copper Σ5(210) tilt boundary with boron as a segregated impurity by VASP (PBEsol) -> ideal work of adhesion 3.23 J/m2, ΔE_seg -1.45 eV per solute, segregation energy of the least strongly bound solute atom -1.45 eV, dilation perpendicular to the boundary plane 0.377 Å
CuAl2-type Ta2Ni in I4/mcm by r2SCAN -> surface energy weighted by Wulff facet area fractions 2.85 J/m2, equilibrium crystal shape (ECS) flatness 1, elongation of the crystal's equilibrium form 1.01, ECS sphericity 0.97, nanoparticle formation energy (size 5 nm) 0.088 eV per atom
Zr4ICl3 in Pm by optB86b-vdW -> area-normalized exfoliation energy 18.3 meV/Å^2
monoclinic BaSrSi2O6 in P21 by r2SCAN -> ΔH_f -3.23 eV per atom
CeBi2O4S in P4/mmm by r2SCAN+U -> density ρ 8.38 g/cm^3, energy relative to competing phases 22 meV per atom
tetragonal OsIr2B2 in I4/mmm, (103) slab by r2SCAN -> N adsorption energy (r2SCAN) -1.04 eV, O adsorption energy (r2SCAN) -0.69 eV, nitrogen adsorption energy minus oxygen adsorption energy with the r2SCAN meta-GGA functional -0.35 eV
monoclinic K2BaTe2 in C2/m, (20-1) slab by r2SCAN+rVV10 -> ionization potential 3.21 eV
monoclinic CrMn3NiSb4 in Pm by r2SCAN -> density ρ 6.96 g/cm^3, energy relative to competing phases 78 meV per atom, atomization energy per atom 3.30 eV per atom, electronic density of states at the Fermi level N(E_F) 0.33 per eV per atom
orthorhombic SrLaAl4 in Imm2 by r2SCAN -> maximum on-site magnetic moment 0.19 μ_B, magnetic polarization J 0.08 T, Fermi-level spin polarization magnitude 61 %
Zr2Ta3Si4 in P21/c, (110) surface by r2SCAN+rVV10 -> surface energy 2.61 J/m2
rhombohedral Hf2IrAl3 in R-3m, (10-11) slab by r2SCAN -> surface energy 1.96 J/m2
Zr3Si5 on Si, 1/3 Al in plane 1, doped to 2.5 × 10²⁰ cm⁻³ by PBEsol interface lineup with HSE06 bulk band edges including spin-orbit coupling -> Schottky barrier height for electrons 0.379 eV